| crystal | space group | theory | cell length a [Å] | ρ_calc [g/cm3] | average nearest-neighbor distance [Å] | minimum distance between any two atoms [Å] |
|---|---|---|---|---|---|---|
| IrInBi | F4̄3m | DFT-LDA | 6.449 | 12.78 | 2.793 | 2.793 |